With r2SCAN meta-GGA, we obtain for hydrogen in an interstitial position in La3Mg5 (Cmmm) a single-atom hydrogen binding energy in the host of 0.68 eV, an effective volume of one added hydrogen atom of -0.4 Å³ and a H-induced change in net cell magnetic moment (one atom added) of 0.00 μB.
With r2SCAN meta-GGA, we obtain for hydrogen in an interstitial position in Ta6Al7 (R-3m) a single-atom hydrogen binding energy in the host of 0.04 eV, an effective volume of one added hydrogen atom of 2.7 Å³ and a H-induced change in net cell magnetic moment (one atom added) of 0.00 μB.
With r2SCAN meta-GGA, we obtain for hydrogen in an interstitial position in LaMg4In2 (Pnnm) a single-atom hydrogen binding energy in the host of 0.11 eV and an effective volume of one added hydrogen atom of 1.9 Å³.
Calculations on hydrogen in an interstitial position in Pd3Sn2P (Cmc2_1) with r2SCAN meta-GGA yield a single-atom hydrogen binding energy in the host of -0.80 eV, an effective volume of one added hydrogen atom of 5.6 Å³ and a H-induced change in net cell magnetic moment (one atom added) of 0.00 μB.
Calculations on hydrogen in an interstitial position in Sc2C (P-3m1) with r2SCAN meta-GGA yield a single-atom hydrogen binding energy in the host of 1.04 eV, an effective volume of one added hydrogen atom of 0.0 Å³ and a H-induced change in net cell magnetic moment (one atom added) of 1.05 μB.
Calculations on hydrogen in an interstitial position in Ti4GeSi7 (I2_12_12_1) with r2SCAN meta-GGA yield a single-atom hydrogen binding energy in the host of -0.48 eV, an effective volume of one added hydrogen atom of 2.3 Å³ and a H-induced change in net cell magnetic moment (one atom added) of 0.00 μB.
With r2SCAN meta-GGA, we obtain for hydrogen in an interstitial position in o-Zr3N4 (remark: may include the filling of a band) a single-atom hydrogen binding energy in the host of -0.73 eV.
Calculations on interstitial H in CaNi2Zn3 (P6/mmm) with r2SCAN meta-GGA yield a single-atom hydrogen binding energy in the host of 0.18 eV, an effective volume of one added hydrogen atom of 2.5 Å³ and a H-induced change in net cell magnetic moment (one atom added) of 0.00 μB.
With r2SCAN meta-GGA, we obtain for interstitial H in Hf12ZrN7 (R-3) a single-atom hydrogen binding energy in the host of 0.56 eV, an effective volume of one added hydrogen atom of 1.6 Å³ and a H-induced change in net cell magnetic moment (one atom added) of 0.00 μB.
Calculations on hydrogen in an interstitial position in Mg5Pd2 (P6_3/mmc) with r2SCAN meta-GGA (remark: in a cell of 28 atoms) yield a single-atom hydrogen binding energy in the host of 0.09 eV and an effective volume of one added hydrogen atom of 2.6 Å³.
With r2SCAN meta-GGA, we obtain for hydrogen in an interstitial position in Zr3C2N (P-3m1) (remark: in a cell of 18 atoms) a single-atom hydrogen binding energy in the host of -1.13 eV and an effective volume of one added hydrogen atom of 2.4 Å³.
With r2SCAN meta-GGA, we obtain for interstitial H in SrMg6Ga2 (P4/mmm) a single-atom hydrogen binding energy in the host of -0.11 eV, an effective volume of one added hydrogen atom of 2.5 Å³ and a H-induced change in net cell magnetic moment (one atom added) of 0.00 μB.